DFT results

Mo substituting for Ni at the Σ3 (111)[1-10] symmetric tilt grain boundary in CsCl-type NiAl, one solute atom per 0.57 nm² by DFT-r2SCAN (remark: not checked against measurements) => solute segregation energy to the energetically preferred site from a substitutional site in bulk NiAl (negative if bound) -0.39 eV